Calculations on cyclo[CH(SiI3)CHCHCHCH] adsorbed on Si-terminated NiSi2(111) with RPBE//rev-vdW-DF2 (remark: the same calculation in rev-vdW-DF2 missed its lab check) yield an adsorption energy ΔE_ads (exothermic negative) of -0.12 eV and a ΔE_form (ref. HI(g), SiH4(g), CH4(g), H2(g)) of 4.75 eV.

Calculations on SiCl2 adsorbed on the fluorinated m-HfO2(-111) surface with a surface F density of 18.3 nm⁻² (molecularly adsorbed at 0.76 per nm²) with ωB97M-V//r2SCAN+rVV10 (remark: not checked against measurements; the surface is metastable, as it has a lower form) yield an adsorbate binding energy Eb (more negative = stronger binding) of -0.59 eV.

With RPBE//rev-vdW-DF2, we obtain for SiCl2I2 adsorbed on Co/Si-terminated CoSi(100) (remark: the same calculation in rev-vdW-DF2 missed its lab check; an adsorbed state has a lower form, perhaps behind a barrier) an adsorption energy ΔE_ads (exothermic negative) of -0.20 eV and a ΔE_form (ref. HCl(g), SiH4(g), HI(g), H2(g)) of -2.70 eV.

Calculations on PCl3 on Si(111) whose top Si atoms each carry one H (molecularly adsorbed at 0.87 per nm²) with ωB97M-V//r2SCAN+rVV10 (remark: not checked against measurements) yield an adsorbate binding energy Eb (more negative = stronger binding) of -0.41 eV.

With ωB97M-V//r2SCAN+rVV10, we obtain for EtNH2 adsorbed on amorphous Al2O3 with 7.2 OH per nm² (molecularly adsorbed at 0.90 per nm²) (remark: not checked against measurements; one small patch, and a learned potential made the glass; the surface is metastable, as it has a lower form) an adsorbate binding energy Eb (more negative = stronger binding) of -1.49 eV.

With r2SCAN+rVV10//rev-vdW-DF2, we obtain for Hacac adsorbed on Ru(0001) (Hacac: acetylacetone (enol)) (remark: the same calculation in rev-vdW-DF2 missed its lab check) an adsorption energy ΔE_ads (exothermic negative) of -2.17 eV and an E_form (ref. CH4(g), H2O(g), H2(g)) of 3.85 eV.

With rev-vdW-DF2, we obtain for Me3Al on the unpassivated TiC(100) surface (molecularly adsorbed at 0.82 per nm²) (remark: the same calculation in r2SCAN+rVV10 missed its lab check; counts from the monomer, though the vapour can be largely dimers) an adsorbate binding energy Eb (more negative = stronger binding) of -1.68 eV.

Calculations on WF6 adsorbed on amorphous SiO2 with 2.1 OSiMe3 and 2.1 OH per nm² (molecularly adsorbed at 0.69 per nm²) with rev-vdW-DF2//r2SCAN+rVV10 (remark: not checked against measurements; distant slab atoms move, so it may depend on the cell's size; one small patch, and a learned potential made the glass; the surface is metastable, as it has a lower form) yield an adsorbate binding energy Eb (more negative = stronger binding) of -0.22 eV.

Calculations on CoCp(CO)2 adsorbed on β-Si3N4(0001) with 6.0 OH and 6.0 NH per nm² (molecularly adsorbed at 0.67 per nm²) with HSE06-D3//r2SCAN+rVV10 (remark: not checked against measurements; the surface is metastable, as it has a lower form) yield an adsorbate binding energy Eb (more negative = stronger binding) of -0.64 eV.

Calculations on AlMe2Cl adsorbed on bare bixbyite Y2O3(111) (molecularly adsorbed at 0.52 per nm²) with rev-vdW-DF2//r2SCAN+rVV10 (remark: not checked against measurements; partly dissociated, with a bond stretched by over 18%; counts from the monomer, though the vapour can be largely dimers) yield an adsorbate binding energy Eb (more negative = stronger binding) of -3.24 eV.

With r2SCAN+rVV10, we obtain for adsorbed HfI4 on unpassivated Ge(100) with a p(2×2) buckled-dimer reconstruction (molecularly adsorbed at 0.78 per nm²) (remark: this method missed its lab check) an adsorbate binding energy Eb (more negative = stronger binding) of -1.97 eV.

With optB88-vdW//rev-vdW-DF2, we obtain for C2H4 on Ir(111) with 3.9 preadsorbed I atoms per nm² (lateral cell area: 1.03 nm²) (remark: the same calculation in rev-vdW-DF2 missed its lab check on clean surfaces) an adsorption energy ΔE_ads (exothermic negative) of -1.18 eV and an adsorption energy difference from the bare surface (positive if weaker) of 0.17 eV.

Calculations on HBr on Mo(321) with rev-vdW-DF2 (remark: this method missed its lab check) yield an adsorption energy ΔE_ads (exothermic negative) of -0.60 eV.

With RPBE-D3//r2SCAN+rVV10, we obtain for RuO4 adsorbed on Si0.5Ge0.5(100)-(2×1), with one Cl on each dimer atom (coverage 0.82 per nm², intact) (remark: not checked against measurements; one random arrangement of the alloy; at best metastable, as a reacted form is lower in r2SCAN+rVV10; a bond of the surface opens) an adsorbate binding energy Eb (more negative = stronger binding) of -1.22 eV.

Calculations on SiBr4 adsorbed on Mo/Si-terminated tetragonal MoSi2(110) with optB88-vdW//rev-vdW-DF2 (remark: the same calculation in rev-vdW-DF2 missed its lab check) yield an adsorption energy ΔE_ads (exothermic negative) of -2.55 eV and an E_form (ref. HBr(g), SiH4(g), H2(g)) of -5.64 eV.

Calculations on hydrogen adatom on the bare monoclinic WO3 (001) facet (adsorbate loading of 0.92 per nm²) with r2SCAN+rVV10 (remark: not checked against measurements; the gap nearly closes, so it's sensitive to the cell and method) yield an adsorbate binding energy Eb (more negative = stronger binding) of -2.82 eV and an adsorption energy E_ads, with ½ E(H2) as the adsorbate reference of -0.48 eV.